Simulation summary

Q: What does PBE give for a (111) film of Fe3Pt (about 9 Å thick, with Mn for the outermost Fe) (remark: doubtful)?
A: The density of states within about 0.2 eV of the Fermi level is 1.124 states/eV per atom and the spin polarisation near the Fermi level is -58.08 %.

Q: What does LDA give for the neutral point defect Va_O (next to 1 Mg and 3 Zn) in Mg3CdZn2O6 [No. 156] (36-atom host supercell, chemical potentials taken from the elemental phases)?
A: The formation energy is 5.06 eV.

Q: What does PBEsol give for a neutral S-on-Se antisite in a sheet of HfSSe (36-atom cell)?
A: The electron affinity is 5.23 eV.

Q: What does HSE06@PBE give for a thin (010)-oriented layer of Cd2SnO4 (approximately 10 Å thick)?
A: The calculated smallest direct gap is 2.020 eV.

Q: What does PBE give for the (11-20) surface of Cd5S4Se [R3m] (6.3 Å film)?
A: The mean distance to the nearest neighbour is 2.520 Å, the distance between the film's outermost nuclei is 4.775 Å and the shortest distance between two atoms is 2.480 Å.

Task: estimate the r²SCAN result for the point defect Hf_Nb in Ta2NbWMo2 [No. 35] (on 1 of 4 sublattice sites).
Answer: density of states within about 0.4 eV of the Fermi level 0.730 states/eV per atom

Q: What does r²SCAN give for ordered Mg2Sn0.5Si0.5O4 [No. 216]?
A: The shear modulus (Hill average) is 88.78 GPa, the Young's modulus (Hill average) is 226.7 GPa, the highest zone-centre vibration of the computed cell is 799.2 cm⁻¹, the energy of mixing from Mg2SnO4 and Mg2SiO4 in the Fd-3m structure is 32.72 meV/atom, the Poisson's ratio (Hill average) is 0.277 and the longitudinal speed of sound in a polycrystal is 8.205 km/s.

Q: What does PBEsol give for the neutral point defect H_i in hexagonal TaB2 (24-atom supercell)?
A: The density of states within about 0.4 eV of the Fermi level is 0.306 states/eV per atom.